Computed values

Sc3Rh4Al (space group R-3m) by RPBE => RPBE ΔE_ads(*O) -1.74 eV
Rh3In5GaTe (space group Fmm2) by RPBE (remark: +0.38 eV and −0.02 eV on other faces) => RPBE ΔE_ads(*O) 0.76 eV
Pd2Cu8AgAu13 (space group P4mm), (001) face, slab: large by RPBE => RPBE ΔE_ads(*O) 2.66 eV, E_ads of OOH (RPBE) 4.30 eV, E_ads(O) − E_ads(OOH) (RPBE) -1.64 eV
Pt2CuAl (space group I4/mmm), (112) face by RPBE => RPBE ΔE_ads(*O) 0.45 eV, E_ads of CO (RPBE) -1.18 eV, E_ads(O) − E_ads(CO) (RPBE) 1.63 eV
B2 AuCd (space group Pm-3m), (110) surface by RPBE => RPBE ΔE_ads(*O) 1.61 eV, E_ads of OOH (RPBE) 3.92 eV, E_ads(O) − E_ads(OOH) (RPBE) -2.32 eV
ZrPt3 (space group P63/mmc), (0001) face by RPBE => RPBE ΔE_ads(*O) 0.45 eV, E_ads of CO (RPBE) -1.01 eV, E_ads(O) − E_ads(CO) (RPBE) 1.46 eV
SrLa4NiS4 (space group Cmcm), (010) face, slab: large by RPBE => RPBE ΔE_ads(*O) 0.56 eV
Nb2N3 (space group P-4m2), (001) face, slab: large by RPBE => RPBE ΔE_ads(*O) 1.15 eV
Mg2Cu3Ga (space group R-3m), (10-11) face by RPBE => RPBE ΔE_ads(*O) -0.63 eV, E_ads of CO (RPBE) -0.79 eV, E_ads(O) − E_ads(CO) (RPBE) 0.17 eV
RbTa3Mo6Si18N36 (space group Amm2), (100) face by RPBE => RPBE ΔE_ads(*O) 3.25 eV
Na2Pd2In (space group P-3m1), (0001) surface by RPBE (remark: relaxed again to a volume 11% larger than its try's) => RPBE ΔE_ads(*O) 0.36 eV, E_ads of CO (RPBE) -0.85 eV, E_ads(O) − E_ads(CO) (RPBE) 1.21 eV
NdNiSb2 (space group P4/nmm), (101) surface by RPBE => RPBE ΔE_ads(*O) -0.85 eV
Hf6Ag2Hg4N3 (space group C2/m), (001) face, slab: large by RPBE => RPBE ΔE_ads(*O) 1.69 eV
δ′-LiAl3 (space group Pm-3m), (111) surface by RPBE => RPBE ΔE_ads(*O) -1.55 eV
Co3Pt (space group P2/c), (001) face, slab: large by RPBE => RPBE ΔE_ads(*O) 0.01 eV
Na2TaW5N8 (space group Pmmn), (010) face by RPBE => RPBE ΔE_ads(*O) -0.55 eV
Eu2Pd6Si (space group R-3m), (10-11) surface by RPBE => RPBE ΔE_ads(*O) 0.26 eV, E_ads of CO (RPBE) -1.25 eV, E_ads(O) − E_ads(CO) (RPBE) 1.51 eV
Pd3Cu22Ag2Au9 (space group C2/m), (001) surface, slab: large by RPBE => RPBE ΔE_ads(*O) 2.82 eV, E_ads of OOH (RPBE) 4.43 eV, E_ads(O) − E_ads(OOH) (RPBE) -1.61 eV
Pd5Au2Hg2Sb (space group Cmmm), (010) face by RPBE => RPBE ΔE_ads(*O) 2.61 eV, E_ads of OOH (RPBE) 4.30 eV, E_ads(O) − E_ads(OOH) (RPBE) -1.69 eV
Nb4Al (space group Fmmm) by RPBE => RPBE ΔE_ads(*O) -1.87 eV
CaNi8Zn11Ge4 (space group Imm2), (110) surface by RPBE (remark: relaxed again to a volume 9% larger than its try's) => RPBE ΔE_ads(*O) -0.71 eV, E_ads of CO (RPBE) -1.18 eV, E_ads(O) − E_ads(CO) (RPBE) 0.47 eV
Fe2Pt3Al (space group C2/m), (11-2) face, slab: large by RPBE => RPBE ΔE_ads(*O) -0.04 eV
ScCu4Al (space group F-43m), (111) surface by RPBE => RPBE ΔE_ads(*O) -1.37 eV, E_ads of OH (RPBE) -1.28 eV, E_ads(O) − E_ads(OH) (RPBE) -0.09 eV
Fe2Pd7 (space group C2/m), (310) face by RPBE => RPBE ΔE_ads(*O) 0.84 eV